DFT results

Experiment gives Cu3Sn (Pmmn) a formation enthalpy of -0.085 eV/atom (orthorhombic Cu3Ti type). With PET-OMat-S (machine-learned potential), we obtain for epsilon-Cu3Sn [No. 59] a heat of formation of 0.0 eV per atom.
Calculations on AgBi2S3F [No. 11] with rev-vdW-DF2 yield a calculated Eg^dir of 0.983 eV.
With PBEsol, we obtain for MnRu2Zn intermetallic [No. 225] (remark: not the ground state) an elastic stiffness coefficient c12 of 219.1 GPa, an elastic stiffness coefficient c44 of 147.5 GPa, a largest atomic spin magnetic moment of 2.425 μB, a Poisson's ratio (Voigt–Reuss–Hill average) of 0.357, a longitudinal sound speed in the polycrystalline material of 5.667 km s⁻¹ and a S-wave velocity of the polycrystalline material of 2.672 km s⁻¹.
With r2SCAN, we obtain for Ni4Ag5 intermetallic [No. 139] (in the unit cell of Ni4Cu5) a bulk modulus of 470 GPa.
With MGGAC, we obtain for Sr2CuFeO3S [No. 129] a net spin moment of 0.6 μB per atom.
Calculations on ZrPt5Ag2 [I4/mmm] with MACE-MPA-0 (machine-learned potential) yield a bulk modulus of 154 GPa.
With AM05, we obtain for SrZnSn2 [Cmcm] (on the lattice of SrAuSn2) a calculated bandgap of 0.0 eV.
Calculations on Co3Pt7 intermetallic [No. 12] with MACE-MPA-0 (machine-learned potential) yield a softest optical mode frequency at q = 0 (negative if unstable) of 66.50 cm-1.
Calculations on Au2Sn intermetallic [No. 225] with BLYP yield a heat of formation of 0.1 eV per atom.
With LDA, we obtain for Sn6SiGe3 [No. 44] (2 GPa) a calculated bandgap of 0.0 eV.
Calculations on InAl4AsSb4 [No. 82] (1 GPa) with PBEsol yield an elastic stiffness coefficient c13 of 45.87 GPa, an elastic stiffness coefficient c33 of 85.22 GPa, an elastic stiffness coefficient c44 of 37.37 GPa, a Poisson's ratio (Voigt–Reuss–Hill average) of 0.290, a longitudinal sound speed in the polycrystalline material of 4.596 km s⁻¹ and a S-wave velocity of the polycrystalline material of 2.499 km s⁻¹.
With SevenNet-l3i5 (machine-learned potential), we obtain for ZnHg4Se2Te3 [I-4m2] (on the lattice of CdHg4Se2Te3) a polycrystalline shear modulus in the Voigt-Reuss-Hill approximation of 13.76 GPa, an E_VRH of 36.10 GPa, an elastic stiffness coefficient c11 of 56.12 GPa, an elastic stiffness coefficient c12 of 13.96 GPa, an elastic stiffness coefficient c13 of 26.38 GPa and an elastic stiffness coefficient c33 of 41.68 GPa.